Simulation summary

With LAK, we obtain for a (110)-oriented slab of CdS (~10 Å thick, outermost S replaced by Te) a CBM depth below vacuum of 3.7 eV.
With r²SCAN, we obtain for a neutral vacant O site in Pb2Ag5O6 (space group P-31m, trigonal) (26-atom simulation cell, with respect to the elemental phases) a formation energy E_f of 2.2 eV.
Calculations on a freestanding sheet of GaS with HSE06@PBE yield a CBM depth below vacuum of 3.5 eV.
With GGA-PBE, we obtain for the (001) WGeSi surface (space group C2/m, monoclinic) (6.0 Å thick film) (remark: doubtful: it includes the strain energy of another functional's geometry) a surface energy σ of 1.3 J/m2.
With PET-OMAD-S (machine-learned potential), we obtain for the (10-10) surface of YLiSi (space group P-62m) (18.0 Å film) a surface energy σ of 1.4 J/m2.
Calculations on the (010) SnGeSTe surface (space group Cm, monoclinic) (8.4 Å thick film) with PET-MAD-S 1.6 (machine-learned potential) yield a surface energy σ of 0.3 J/m2.
Calculations on the (11-20) surface of GaAl2P3 (space group P3m1) (7.7 Å film) with DFT-LDA yield a VBM depth below vacuum of 5.8 eV.
With r²SCAN, we obtain for the (100) NiCoIrSi6 surface (space group I4mm, tetragonal) (3.9 Å thick film) an average DOS within approximately ±0.2 eV of the Fermi level of 0.383 states/eV per atom.
With MS2, we obtain for TiSiC2 (space group P3m1, trigonal) (remark: doubtful: it includes the strain energy of another functional's geometry) a ΔHf of -0.1 eV atom⁻¹.
With GGA-PBEsol, we obtain for the (11-20) surface of InAlSe3 (space group R3c) (13.3 Å film) a CBM depth below vacuum of 5.1 eV.
With GGA-PBE, we obtain for the (11-20) Al2CTe surface (space group R3m, rhombohedral) (9.2 Å thick film) a ⟨dNN⟩ of 2.114 Å, an extent of the slab's atomic coordinates along the surface normal of 8.541 Å and a smallest interatomic separation of 1.862 Å.
Calculations on In incorporated on the Cd sublattice (site 3 of 6) in Cd6S5Se (space group P3m1, trigonal) (site fraction 1/18) with GGA-PBE yield a substitutional energy of 0.7 eV.